Calculated properties

With r2SCAN with HSE06 band edges, we obtain for a film of Ta₂Ni on BAs(001) (remark: this method failed its lab check) an electron barrier of 1.22 eV and a hole barrier of 0.54 eV.
Calculations on Pm-3m BaMoO3(100) on Fd-3m ZnGa2O4(100) with r2SCAN+rVV10 yield a shortest distance across of 1.77 Å and an interface dipole of -2.32 eV.
Calculations on the RuTi–a-HfSiO₄ interface with r²SCAN (remark: a learned potential made the glass) yield a work function of the parted electrode of 3.492 eV and a unrelaxed work of separation of 2.215 J/m².
With r2SCAN+rVV10, we obtain for rhombohedral AlF₃(0001) on top of hexagonal Na₃Sb(0001) a work of separation of 0.99 J/m², a shortest distance across of 2.07 Å and an interface dipole of 2.68 eV.
With r²SCAN, we obtain for TiN(001)/InP(001) heterojunction with Se replacing P at the interface (1.43 × 10¹⁴ atoms per square centimeter) (remark: the Fermi level reaches a band edge; a lone dopant may differ; an idealized interface; this method failed its lab check on Si and Ge) a shift of the electron barrier (doped less clean) of 0.23 eV.
With r2SCAN+rVV10, we obtain for tetragonal CdGeAs₂(110) on top of tetragonal CuInSe₂(110) a work of separation of 1.18 J/m², a shortest distance across of 2.36 Å and an interface dipole of -0.12 eV.
With r2SCAN+rVV10, we obtain for Cu(001) on CaO(001) (rock salt structure) a spacing of 2.50 Å.
With r2SCAN+rVV10 with HSE06 band edges, we obtain for orthorhombic GeSe(001) on top of tetragonal CdZnTe₂(100) [zincblende (110)] a valence offset (film less substrate) of 0.55 eV and a conduction offset (film less substrate) of 0.36 eV.